Computed values

crystal; symmetry; theory; total magnetic moment per atom [μB/atom]
scheelite-type ThGeO4; -; r2SCAN; 0.00
YAsO3; P2_1/m; r2SCAN; 0.00